Task: estimate the DFT-PBE result for Mn2AlB2 MAB phase (uniaxially strained by +2.4% along [100], zero transverse strain).
Answer: mean distance to the nearest neighbour 2.026 Å, shortest distance from B to its first shell of neighbours 1.763 Å and longest distance from B to its first shell of neighbours 1.763 Å

Q: What does DFT (r2SCAN) give for YAl3InN5 [#44] (in the YSc3InN5 lattice)?
A: The mean distance to the nearest neighbour is 2.183 Å and the mean distance from the Al site to its 6 nearest neighbours is 2.229 Å.

Q: What does DFT-PBE give for NiCuAl2 [Cm] (on the lattice of AgCuAl2)?
A: The mean distance to the nearest neighbour is 2.593 Å and the mean distance from the Ni site to its 12 nearest neighbours is 2.789 Å.

Task: estimate the DFT-PBE result for In3Al2P5 [R3m] (+2.4% biaxial strain in the (0001) plane, other dimensions held).
Answer: mean distance to the nearest neighbour 2.488 Å, shortest distance from In to its first shell of neighbours 2.576 Å and longest distance from In to its first shell of neighbours 2.610 Å